First-principles data

KCuVF7 (potassium copper vanadium fluoride) [C2/c, no. 15], element: Cu
functional: PBEsol+U+V
mean U by linear response: 8.91 eV
mean V to the ligands by linear response: 1.09 eV
d share of the valence-band top by PBEsol+U+V: 53 %

NiF3 (nickel fluoride) [R-3, no. 148], element: Ni
functional: PBEsol+U+V
mean U by linear response: 9.48 eV
mean V to the ligands by linear response: 1.45 eV
d share of the valence-band top by PBEsol+U+V: 7 %

Mn2FeO6 (manganese iron oxide) [P1, no. 1], element: Fe
functional: PBEsol+U+V
mean U by linear response: 7.70 eV
mean V to the ligands by linear response: 1.57 eV
d share of the valence-band top by PBEsol+U+V: 9 %

(H3O)CoBr3 [R3c], element: Co
functional: PBEsol+U+V
mean U by linear response: 6.25 eV
mean V to the ligands by linear response: 0.26 eV
d share of the valence-band top by PBEsol+U+V: 2 %

CsFeO2 (cesium iron oxide) [P41212, no. 92], element: Fe
functional: PBEsol+U+V
mean U by linear response: 6.66 eV
mean V to the ligands by linear response: 1.82 eV
d share of the valence-band top by PBEsol+U+V: 12 %

MnCr2O6 (manganese chromium oxide) [P-1, no. 2], element: Cr
functional: PBEsol+U+V
mean U by linear response: 7.76 eV
mean V to the ligands by linear response: 1.52 eV
d share of the valence-band top by PBEsol+U+V: 10 %

VOF2 [P4/nmm, no. 129], element: V
functional: PBEsol+U+V
mean U by linear response: 6.20 eV
mean V to the ligands by linear response: 1.48 eV
d share of the valence-band top by PBEsol+U+V: 55 %